Calculated properties

| Compound | System | Functional | Remark | Result |
|---|---|---|---|---|
| ZrO$_{2}$:Ga (12.5 cat%) in the monoclinic P21/c phase with compensating V_O on 3.12% of sites | +2% biaxial strain relative to the polar phase's (111) plane, lowest-energy orientation for this phase, one Zr$_{28}$Ga$_{4}$O$_{62}$ SQS cell | GGA-PBEsol | not checked against measurements | mean static permittivity (at fixed strain) 21.9; static permittivity normal to the film (at fixed strain, with its long axis at about 55° to the film's normal, its twofold axis at about 55° to the film's normal and the normal within its obtuse angle) 22.8; mean optical permittivity 5.32; lowest principal static permittivity (at fixed strain) 19.2; middle principal static permittivity (at fixed strain) 22.7; highest principal static permittivity (at fixed strain) 23.7 |
| monoclinic (P21/c) ZrO2 with Al on 6.25% of the cation sites, Y on 6.25% of the cation sites and compensating vacancies on 3.12% of the O sites | stress-free, one quasi-random Zr28Al2Y2O62 cell | r2SCAN+rVV10 | - | mean static permittivity (at fixed strain) 19.0; lowest principal static permittivity (at fixed strain) 16.4; middle principal static permittivity (at fixed strain) 19.8; highest principal static permittivity (at fixed strain) 20.8 |
| anatase TiO2 with 2 Er for Ti and 1 O vacancy in 12 formula units | lowest arrangement found, stress-free, space group P1, the ideal anatase cell's axes a ≤ b, single domain at 0 K and fixed strain | GGA-PBEsol | the same calculation in r2SCAN+rVV10 missed its lab check; the cell is polar, so this may be a frozen ferroelectric's response | mean static permittivity 35.6; static permittivity along a 54.4; static permittivity along b 29.6; static permittivity along c 22.8 |
| polar orthorhombic (Pca21) ZrO2 | (101) film at +2% biaxial strain | GGA-PBEsol | not checked against measurements | mean static permittivity (at fixed strain) 29.3; static permittivity normal to the film (at fixed strain) 26.5; mean optical permittivity 5.52; static permittivity along the long axis a (at fixed strain) 23.5; static permittivity along b (at fixed strain) 33.6; static permittivity along the polar axis c (at fixed strain) 30.9 |
| Ruddlesden-Popper phase Sr$_{4}$Ti$_{3}$O$_{10}$ | (001) film at +3% biaxial strain, space group Aea2, the ideal Ruddlesden-Popper cell's axes a ≤ b, single domain at 0 K and fixed strain | GGA-PBEsol | the same calculation in r2SCAN+rVV10 missed its lab check; the Ruddlesden-Popper cell can't hold tilts that may lower it; the cell is polar, so this may be a frozen ferroelectric's response | mean static permittivity 42.0; static permittivity normal to the film 27.0; static permittivity along a 49.6; static permittivity along b 49.6; static permittivity along c 27.0 |
| polar orthorhombic (Pca21) Hf0.5Zr0.5O2 with Sc on 12.5% of the cation sites and compensating vacancies on 3.12% of the O sites | (111) film at +2% biaxial strain, one quasi-random Hf14Zr14Sc4O62 cell | GGA-PBEsol | not checked against measurements; the polar phase is strongly distorted | mean static permittivity (at fixed strain) 33.9; static permittivity normal to the film (at fixed strain) 30.1; mean optical permittivity 5.21; static permittivity along the long axis a (at fixed strain) 22.4; static permittivity along b (at fixed strain) 31.7; static permittivity along the polar axis c (at fixed strain) 47.5 |
| coherent, periodic (111) multilayer of perovskite-phase SrTiO$_{3}$ and SrHfO$_{3}$ | P$\bar{1}$ symmetry, 3/1 cation layers per period, zero-stress geometry, a ≤ b ≤ c in pseudocubic notation, single-domain state at constant strain and 0 K | r2SCAN+rVV10 with PBEsol's Born charges and ε∞ | this method missed its lab check; omits the quantum motion that keeps real SrTiO3 non-polar | mean static permittivity 186; static permittivity normal to the layers 114; static permittivity along a 176; static permittivity along b 215; static permittivity along c 169 |
| rutile TiO$_{2}$–ZrO$_{2}$ with (110) superlattice ordering | 3 and 1 cation planes in turn, stress-free, space group P1, the ideal rutile cell's axes a ≤ b, single domain at 0 K and fixed strain | LDA | the same calculation in r2SCAN+rVV10 missed its lab check; the rutile cell can't hold a distortion that may lower it; functionals give different space groups; the cell is polar, so this may be a frozen ferroelectric's response; undoped rutile TiO2 comes out much too soft | mean static permittivity 157; static permittivity normal to the layers 124; static permittivity along a 103; static permittivity along b 101; static permittivity along c 268 |
| Hf$_{0.5}$Zr$_{0.5}$O$_{2}$:Gd (6.25 cat%) in the monoclinic P21/c phase with compensating V_O on 1.56% of sites | +1% biaxial strain relative to the polar phase's (001) plane, lowest-energy orientation for this phase, one Hf$_{15}$Zr$_{15}$Gd$_{2}$O$_{63}$ SQS cell | r2SCAN+rVV10 | not checked against measurements | mean static permittivity (at fixed strain) 18.8; static permittivity normal to the film (at fixed strain, with its long axis along the film's normal and its twofold axis in the film's plane) 15.9; mean optical permittivity 4.68; lowest principal static permittivity (at fixed strain) 15.6; middle principal static permittivity (at fixed strain) 20.2; highest principal static permittivity (at fixed strain) 20.7 |
| t-ZrO$_{2}$ (space group P42/nmc) co-doped with 6.25% La and 3.12% Ti on cation sites plus 1.56% compensating V_O per O site | zero external stress, random alloy modelled by one Zr$_{29}$La$_{2}$TiO$_{63}$ SQS | LDA | the same calculation in r2SCAN+rVV10 missed its lab check | mean static permittivity (at fixed strain) 39.6; lowest principal static permittivity (at fixed strain) 25.1; middle principal static permittivity (at fixed strain) 42.6; highest principal static permittivity (at fixed strain) 51.0 |
| polar orthorhombic (Pca21) ZrO2 with Si on 6.25% of the cation sites, with the dopants filling adjacent cation planes in turn, normal to the polar phase's b axis | stress-free, Zr30Si2O64 cell | r²SCAN | - | mean static permittivity (at fixed strain) 29.7; static permittivity along the long axis a (at fixed strain) 21.3; static permittivity along b (at fixed strain) 31.0; static permittivity along the polar axis c (at fixed strain) 36.7 |
| tetragonal (P42/nmc) HfO2 with Al on 12.5% of the cation sites and compensating vacancies on 3.12% of the O sites, with the dopants filling adjacent cation planes in turn, normal to the polar phase's a axis | stress-free, Hf28Al4O62 cell | r²SCAN | the same calculation in r2SCAN+rVV10 missed its lab check; the tetragonal cell is distorted, and is tetragonal only on average; the cell is held, and may deform if free | mean static permittivity (at fixed strain) 28.9; lowest principal static permittivity (at fixed strain) 18.1; middle principal static permittivity (at fixed strain) 30.9; highest principal static permittivity (at fixed strain) 37.7 |
| polar orthorhombic (Pca21) HfO$_{2}$ with Be on 3.12% of the cation sites and compensating vacancies on 1.56% of the O sites | zero external stress, random alloy modelled by one Hf$_{31}$BeO$_{63}$ SQS | LDA | - | mean static permittivity (at fixed strain) 21.1; static permittivity along the long axis a (at fixed strain) 18.7; static permittivity along b (at fixed strain) 23.2; static permittivity along the polar axis c (at fixed strain) 21.6 |
| polar orthorhombic (Pca21) Hf0.5Zr0.5O2 with Ce on 6.25% of the cation sites | (111) film at -3% biaxial strain, one quasi-random Hf15Zr15Ce2O64 cell | r2SCAN+rVV10 | not checked against measurements | mean static permittivity (at fixed strain) 23.2; static permittivity normal to the film (at fixed strain) 25.0; mean optical permittivity 5.05; static permittivity along the long axis a (at fixed strain) 19.7; static permittivity along b (at fixed strain) 23.9; static permittivity along the polar axis c (at fixed strain) 25.9 |
| Y/Ta co-doped tetragonal Hf$_{0.5}$Zr$_{0.5}$O$_{2}$ (P42/nmc) with 3.12% Y and 3.12% Ta on the cation sites | zero external stress, random alloy modelled by one Hf$_{15}$Zr$_{15}$YTaO$_{64}$ SQS | HSE | the same calculation in r2SCAN+rVV10 missed its lab check; functionals disagree widely | mean static permittivity (at fixed strain) 71.3; lowest principal static permittivity (at fixed strain) 18.7; middle principal static permittivity (at fixed strain) 93.4; highest principal static permittivity (at fixed strain) 101.9 |
| SrTiO$_{3}$ with the perovskite structure | (001) film clamped to the lattice of LaNiO3, space group I4cm, pseudocubic axes a ≤ b, single domain at 0 K and fixed strain | GGA-PBEsol | the same calculation in r2SCAN+rVV10 missed its lab check; the cell is polar, so this may be a frozen ferroelectric's response; omits the quantum motion that keeps real SrTiO3 non-polar | mean static permittivity 80.2; static permittivity normal to the film 44.0; static permittivity along a 98.3; static permittivity along b 98.3; static permittivity along c 44.0 |